Calculated properties

Mg<sub>2</sub>SiAl<sub>2</sub> (space group No. 10); hybrid DFT (HSE06); formation energy per atom: 0.09 eV per atom
Ni<sub>3</sub>Pd (space group No. 194); DFT (PBEsol); density of states within about 0.4 eV of the Fermi energy: 1.640 states/eV per atom; electron spin polarization in an energy window around E<sub>F</sub>: -67.22 %; maximum site-projected spin moment: 0.685 μB
Sn<sub>2</sub>Au<sub>2</sub>La (space group No. 129); OFR2 (remark: doubtful); density of states within about 0.4 eV of the Fermi energy: 0.382 states/eV per atom
AuAgV (space group No. 8), 1 + 1 superlattice; DFT (PBEsol); density of states within about 0.4 eV of the Fermi energy: 0.688 states/eV per atom
GaRh<sub>2</sub>Mo (space group No. 139); DFT (PBEsol); formation energy per atom: -0.33 eV per atom
SnGa<sub>2</sub>Al<sub>2</sub>Ca<sub>2</sub>Ge (space group No. 65), 1 + 1 superlattice; PET-OMAD-S (machine-learned potential); bulk modulus B: 53 GPa
anti-NiAs-type niobium(III) nitride; DFT (PBEsol); formation energy per atom: -1.32 eV per atom [expt.: NbN (phase not stated): formation enthalpy = -237.42 kJ/mol (298 K)]
Ni<sub>3</sub>Cu<sub>3</sub>Pt<sub>2</sub>Co<sub>4</sub> (space group No. 26), 2 + 2 superlattice; EAM (force field); Hill shear modulus: 60.88 GPa; isotropic Young's modulus in the Voigt–Reuss–Hill (VRH) scheme: 163.9 GPa; Poisson's ratio (Voigt–Reuss–Hill average): 0.346; longitudinal acoustic velocity (polycrystalline average): 4.658 km s⁻¹; isotropic aggregate V<sub>S</sub>: 2.262 km s⁻¹; θ<sub>D</sub> from elastic constants: 334.8 K
α-copper indium selenide; r²SCAN0; calculated E<sub>gap</sub>: 1.57 eV [expt.: band gap = 1.0 eV (chalcopyrite, direct)]
Au<sub>2</sub>PdCuPt<sub>2</sub>Ti<sub>2</sub> (space group No. 115), 1 + 1 superlattice; DFT-LDA (remark: doubtful: it includes the strain energy of another functional's geometry); formation energy per atom: -0.56 eV per atom
Te<sub>2</sub>Se, atomically thin sheet; DFT-LDA (remark: doubtful); electron affinity: 5.07 eV
Ni<sub>5</sub>Mn (space group No. 38); hybrid DFT (HSE06) (remark: doubtful: it includes the strain energy of another functional's geometry); formation energy per atom: -0.10 eV per atom
Pd<sub>2</sub>Pt<sub>2</sub>SiGe (space group No. 99), 1 + 1 superlattice; vdW-DF3-opt2; density of states within about 0.4 eV of the Fermi energy: 0.208 states/eV per atom
gadolinium indate (space group No. 164), 2 + 2 superlattice; TASK; total magnetic moment per atom: 1.40 μB per atom
RuHfGe (space group No. 62); hybrid DFT (HSE06); calculated E<sub>gap</sub>: 0.00 eV
LaCaTeSe (space group No. 123), 1 + 1 superlattice; PET-OMAD-S (machine-learned potential); elastic constant C<sub>44</sub>: 11.78 GPa; maximum zone-centre phonon frequency ω<sub>max</sub> of the modelled cell: 213.6 cm⁻¹; Poisson's ratio (Voigt–Reuss–Hill average): 0.307; longitudinal acoustic velocity (polycrystalline average): 4.098 km s⁻¹; isotropic aggregate V<sub>S</sub>: 2.161 km s⁻¹; θ<sub>D</sub> from elastic constants: 232.8 K